DFT results

crystal, system, method, remark, result
transformation of HF plus SiH(GeH3)2(SiH3) into SiHF(GeH3)2 plus SiH4 under aqueous conditions, "1 M in pure H2O, no dissociation, no explicit solvent waters", ωB97M-V/SMD//B3LYP-D4, checked against only a few measurements; the continuum hydrates HF too weakly, Gibbs energy of reaction at 25 °C -96.5 kJ/mol; electronic energy of reaction -87.6 kJ/mol
transformation of HCl plus Si(OH)3(NHSiH3) into SiH3(NH2) plus SiCl(OH)3 under aqueous conditions, "1 M in pure H2O, no dissociation, no explicit solvent waters", PBE0-D3(BJ)/SMD//B3LYP-D4, checked against only a few measurements, Gibbs energy of reaction at 25 °C -30.5 kJ/mol
the aqueous reaction H3PO4 + SiF(OH)2(OSiH3) → SiF(OH)2(OP(O)(OH)2) + SiH3(OH), "undissociated molecules at 1 mol/L in pure water, no explicit solvent", LC-ωPBE-D3(BJ)/SMD//B3LYP-D4, checked against only a few measurements, Gibbs energy of reaction at 25 °C 16.7 kJ/mol
H2O2 + Nb(O)(OH)2(ONb(O)(OH)2) → Nb(O)(OH)3 + Nb(O)(OH)2(OOH) (in water), "1 M in pure H2O, no dissociation, no explicit solvent waters", LC-ωPBE-D3(BJ)/SMD//B3LYP-D4, checked against only a few measurements, Gibbs energy of reaction at 25 °C 22.4 kJ/mol
aqueous reaction H2O + Si(OH)3(OSi(OH)(OSi(OH)3)2) → Si(OH)4 + Si(OH)3(OSi(OH)2(OSi(OH)3)), "1 M in pure H2O, no dissociation, no explicit solvent waters", r2SCAN-D4/SMD//B3LYP-D4, checked against only a few measurements, Gibbs energy of reaction at 25 °C 18.1 kJ/mol
transformation of HF plus SiH(SiH3)3 into SiHF(SiH3)2 plus SiH4 under aqueous conditions, "1 M in pure H2O, no dissociation, no explicit solvent waters", PBE0-D3(BJ)/SMD//B3LYP-D4, checked against only a few measurements; the continuum hydrates HF too weakly, Gibbs energy of reaction at 25 °C -68.5 kJ/mol
the aqueous reaction CH3C(O)OOH + [Si(OH)3(SiH2BH3)]⁻ → CH3COOH + [Si(OH)3(OSiH2BH3)]⁻, "undissociated molecules at 1 mol/L in pure water, no explicit solvent", r2SCAN-D4/SMD//B3LYP-D4, checked against only a few measurements, Gibbs energy of reaction at 25 °C -530.3 kJ/mol
transformation of HF plus Ge(OH)(GeH3)3 into GeH4 plus GeF(OH)(GeH3)2 under aqueous conditions, "1 M in pure H2O, no dissociation, no explicit solvent waters", LC-ωPBE-D3(BJ)/SMD//B3LYP-D4, checked against only a few measurements; the continuum hydrates HF too weakly, Gibbs energy of reaction at 25 °C -39.6 kJ/mol
the aqueous reaction H2O2 + GeH(GeH3)2(SiH3) → H2O + GeH(GeH3)(SiH3)(OGeH3), "undissociated molecules at 1 mol/L in pure water, no explicit solvent", PBE0-D3(BJ)/SMD//B3LYP-D4, checked against only a few measurements, Gibbs energy of reaction at 25 °C -316.5 kJ/mol
transformation of H2O plus SiCl2(OH)2 into HCl plus SiCl(OH)3 under aqueous conditions, "1 M in pure H2O, no dissociation, no explicit solvent waters", ωB97M-V/C-PCM//B3LYP-D4, checked against only a few measurements, Gibbs energy of reaction at 25 °C -23.8 kJ/mol
solution-phase reaction HF + In(OH)2(NHInF(OH)(H2O))(H2O) → In(OH)2(NH2)(H2O) + InF2(OH)(H2O) (H2O solvent), "1 M in pure H2O, no dissociation, no explicit solvent waters", ωB97M-V/C-PCM//B3LYP-D4, checked against only a few measurements, Gibbs energy of reaction at 25 °C -23.3 kJ/mol
transformation of SiF(OSiH3)3 plus H2O2 into SiF(OOH)(OSiH3)2 plus SiH3(OH) under aqueous conditions, "1 M in pure H2O, no dissociation, no explicit solvent waters", r2SCAN-D4/SMD//B3LYP-D4, checked against only a few measurements, Gibbs energy of reaction at 25 °C 32.2 kJ/mol
formation of Si(CH3)2(OSiH3)(OP(O)(OH)2) and SiH3(OH) from Si(CH3)2(OSiH3)2 and H3PO4 in water, "1 M in pure H2O, no dissociation, no explicit solvent waters", ωB97M-V/SMD//B3LYP-D4, checked against only a few measurements, Gibbs energy of reaction at 25 °C 5.0 kJ/mol; electronic energy of reaction -4.1 kJ/mol
the aqueous reaction Si(NH2)3(NHSi(NH2)3) + H3PO4 → Si(NH2)4 + Si(NH2)3(OP(O)(OH)2), "undissociated molecules at 1 mol/L in pure water, no explicit solvent", DLPNO-CCSD(T)/CBS//B3LYP-D4 plus ωB97M-V/SMD solvation, checked against only a few measurements, Gibbs energy of reaction at 25 °C -77.9 kJ/mol
transformation of HF plus SiH3(OSiH3) into SiH3F plus SiH3(OH) under aqueous conditions, "1 M in pure H2O, no dissociation, no explicit solvent waters", PBE0-D3(BJ)/SMD//B3LYP-D4, checked against only a few measurements; the continuum hydrates HF too weakly, Gibbs energy of reaction at 25 °C -23.7 kJ/mol
the aqueous reaction H2O2 + Ge(OH)(GeH3)3 → H2O + Ge(OH)(GeH3)2(OGeH3), "undissociated molecules at 1 mol/L in pure water, no explicit solvent", r2SCAN-D4/SMD//B3LYP-D4, checked against only a few measurements, Gibbs energy of reaction at 25 °C -357.1 kJ/mol